DFT results

DFT-PBEsol gives Cu-site Ni in monoclinic Co<sub>3</sub>CuAl<sub>4</sub> [P2/m, monoclinic] (1 in 4) an average DOS within approximately ±0.4 eV of the Fermi level of 0.575 states/eV per atom. DFT-PBEsol predicts that ErIr2Si2 [I4/mmm] has a magnetic moment per atom of 0.50 μ_B/atom. DFT-PBEsol gives In-site Sn in cubic AuCu<sub>4</sub>In [F-43m, cubic] (1 in 4) a substitution energy E<sub>sub</sub> of 0.07 eV. MACE-MPA-0 (machine-learned potential) gives Si-site Ga in chalcopyrite CdSiSb<sub>2</sub> (1 in 8) a substitution energy E<sub>sub</sub> of -0.56 eV. sX-LDA gives a two-dimensional (2D) nanosheet of monoclinic WSTe [Pm, monoclinic] (2 layers) an EA of 4.08 eV. DFT-PBEsol gives the (100) surface plane of tetragonal ZrTiAg [P4/nmm, tetragonal] (10.4 Å film) an average DOS within approximately ±0.2 eV of the Fermi level of 1.234 states/eV per atom. MACE-MPA-0 (machine-learned potential) gives N-site O (site 1 of 6) in trigonal HfZr<sub>4</sub>TiN<sub>6</sub> [P3m1, trigonal] (1 in 18) a substitution energy E<sub>sub</sub> of -1.66 eV. DFT (r2SCAN) predicts that a neutral Ge-on-Hf antisite in HfGe2 [Cmcm] (30-atom cell, Hf-rich) (remark: doubtful: it includes the strain energy of another functional's geometry) has a formation enthalpy of 4.62 eV. mTASK predicts that tetragonal PdTl<sub>2</sub>BrCl<sub>5</sub> [I4mm, tetragonal] has a direction-averaged hole mass m<sub>h</sub> (harmonic mean) of 1.492 m₀. DFT-PBEsol predicts that the (010) surface plane of monoclinic Pd<sub>5</sub>Au<sub>2</sub>Zn<sub>2</sub> [C2/m, monoclinic] (6.0 Å film) has an average DOS within approximately ±0.2 eV of the Fermi level of 0.692 states/eV per atom. DSH predicts that Ca3Al2P4 [C2/c] has a calculated largest energy gap near the Fermi level of 2.155 eV and a calculated HOMO-LUMO energy gap ΔE<sub>HL</sub> of 2.155 eV. DFT (LDA) predicts that Y-site Sc in β-Y<sub>2</sub>Si<sub>2</sub>O<sub>7</sub> [C2/m, monoclinic] (1 in 6) has a calculated largest energy gap near the Fermi level of 4.707 eV and a calculated HOMO-LUMO energy gap ΔE<sub>HL</sub> of 4.707 eV. PET-MAD-S 1.6 (machine-learned potential) predicts that the (11-20) surface plane of rhombohedral Rb<sub>4</sub>SSe [R-3m, rhombohedral] (8.3 Å film) has a surface energy γ of 0.28 J m⁻². PET-MAD-S 1.6+D3(BJ) (machine-learned potential) gives monoclinic In<sub>5</sub>GaAs<sub>2</sub>Sb<sub>4</sub> [C2, monoclinic] a bulk modulus B of 49 GPa. r²SCAN-L gives Sn substituting for Al in SrGa3Al4 [P4/mmm] (1 in 16) (remark: doubtful: it includes the strain energy of another functional's geometry) a substitution energy E<sub>sub</sub> of 0.66 eV. hybrid DFT (HSE06) gives the (001) surface of FeCo5Ga6 [Immm] (12.0 Å film) a work function of 4.71 eV. hybrid DFT (HSE06) predicts that a neutral N vacancy defect (site 1 of 3) in triclinic Zr<sub>7</sub>C<sub>2</sub>N<sub>5</sub> [P-1, triclinic] (28-atom cell) has an average DOS within approximately ±0.4 eV of the Fermi level of 0.246 states/eV per atom. DFT (LDA) predicts that hexagonal PdTe has an average DOS within approximately ±0.2 eV of the Fermi level of 0.528 states/eV per atom and a ⟨v<sub>F</sub>⟩ of 5.724 10⁵ m/s. MS-PBEl gives the (101) surface plane of tetragonal Zr<sub>4</sub>PtAg [P4/mmm, tetragonal] (9.5 Å film) a work function of 3.03 eV. AM05 gives Se-site Cl (site 2 of 5) in trigonal Cd<sub>3</sub>Zn<sub>3</sub>Se<sub>5</sub>Te [P3m1, trigonal] (1 in 15) (remark: doubtful: it includes the strain energy of another functional's geometry) a substitution energy E<sub>sub</sub> of 1.00 eV. DFT (LDA) gives monoclinic CdMg<sub>5</sub>O<sub>6</sub> [Cm, monoclinic] (remark: doubtful) a direction-averaged hole mass m<sub>h</sub> (harmonic mean) of 2.385 m₀. DFT (r2SCAN) gives Mg4AuCu [I422] an average DOS within approximately ±0.4 eV of the Fermi level of 0.339 states/eV per atom. r²SCAN+rVV10 gives W4Ir4MnCo7 [Pm] (middle pair) an average DOS within approximately ±0.4 eV of the Fermi level of 0.600 states/eV per atom, an electron spin polarization in an energy window around E<sub>F</sub> of -3.55 %, a net spin magnetic moment per cell of 18.3 μ_B and a maximum local spin moment of 3.217 μ_B. DFT (r2SCAN) predicts that orthorhombic TaIr<sub>2</sub>Co [Ama2, orthorhombic] has a volume per atom of 13.9 Å^3/atom.